Computed values

Q: What does r2SCAN+rVV10 give for a T-phase (P42/nmc) Hf0.5Zr0.5O2 (001) film with 6 layers of metal ions and vacuum on both sides (indexed on a 3.6 × 3.6 × 5.2 Å cell, Hf and Zr in alternate planes, at +1.5% biaxial strain, bare, held to its symmetry) (remark: this method missed its lab check; keeps its phase only while its symmetry is held)?
A: The change from the bulk in the spacing between cation layers 1 and 2 (counted from the surface, mean of both faces) is 1.7 %, the change from the bulk in the spacing between cation layers 2 and 3 (counted from the surface, mean of both faces) is 1.0 % and the change from the bulk in the spacing between cation layers 3 and 4 (counted from the surface, mean of both faces) is 0.6 %.

Q: What does collision-limit rate theory on ωB97M-V//ωB97X-D3(BJ) give for the gas-phase ligand exchange ScCl3 + BH3 → ScHCl2 + BH2Cl (remark: not checked against measurements; no saddle was found, and the real rate may be far lower)?
A: The log10 of an upper bound on the rate constant in cm³ molecule⁻¹ s⁻¹ (100 °C, high-pressure limit) is -24.2, the log10 of an upper bound on the rate constant in cm³ molecule⁻¹ s⁻¹ (200 °C, high-pressure limit) is -20.7, the log10 of an upper bound on the rate constant in cm³ molecule⁻¹ s⁻¹ (300 °C, high-pressure limit) is -18.4 and the log10 of an upper bound on the rate constant in cm³ molecule⁻¹ s⁻¹ (400 °C, high-pressure limit) is -16.8.

Task: estimate the HSE06 (partly with r2SCAN force constants) + T-matrix and Boltzmann transport result for the point defect O(i) in zinc-blende GaAs (charge -2, no free-carrier scattering) (remark: the same calculation in r2SCAN missed its lab check on dopants that give free carriers; the defect's scattering is probably a little low).
Answer: threshold defect concentration (lowering the lattice thermal conductivity at 300 K by 10%) 8.1e+18 cm⁻³ and threshold defect concentration (lowering the lattice thermal conductivity at 300 K by 50%) 1.1e+20 cm⁻³

Task: estimate the hybrid DFT (HSE06) result for the C(Si)–H(i) center in β-Si3N4 (net spin 1 μB at charge 0 and 0 μB at charge -1, in a metastable form at charge 0) (remark: it has rearranged away from the named sites; one charge is never the lowest (negative U); such barriers missed their lab check, and real ones can be far lower).
Answer: classical capture barrier from the configuration-coordinate curves (electron capture at charge 0) 2.34 eV and Marcus capture barrier (hole capture at charge -1) 0.19 eV

Task: estimate the HSE06-D3//r2SCAN+rVV10 result for NH2 on unpassivated InP(110) (coverage 0.68 per nm², intact) (remark: the same calculation in r2SCAN+rVV10 missed its lab check).
Answer: adsorption energy (negative if bound) -1.73 eV

Task: estimate the r2SCAN on r2SCAN+rVV10 geometries result for a C atom (in CO2; bonded to 2 O, and to Ge of the surface) of reacted CO2 (inserted into a surface Ge-Si bond) on Si0.5Ge0.5(100) with all dimers as OH–Si–Ge–H, alternating in orientation along the row (coverage 0.82 per nm²) (remark: one random arrangement of the alloy; other products may be lower; less sure, as electrons probably drifted into a level that the hole pulls down).
Answer: Bader charge of C (with the core hole, counting its charge) 0.40 e and adsorbate's gain of Bader electrons with the core hole (which overstates the charge transfer) 0.76

Task: estimate the ωB97M-V//ωB97X-D3(BJ) result for gaseous BH2Ph (name: phenylborane).
Answer: C 2p share of the extra electron's orbital in the relaxed anion 50 %, B 2p share of the extra electron's orbital in the relaxed anion 48 % and root-mean-square radius of the extra electron's orbital in the relaxed anion 2.4 Å

Q: What does ωB97M-V//ωB97X-D3(BJ) give for the protolytic elimination of C2H6 from Ga(C2H5)3 + HCOOH to form Ga(C2H5)2(HCOO) in the gas phase?
A: The reaction enthalpy at 298 K is -165.7 kJ/mol, the Gibbs energy of reaction at 100 °C and 1 bar is -153.7 kJ/mol, the Gibbs energy of reaction at 200 °C and 1 bar is -151.0 kJ/mol, the Gibbs energy of reaction at 300 °C and 1 bar is -148.3 kJ/mol and the Gibbs energy of reaction at 400 °C and 1 bar is -145.6 kJ/mol.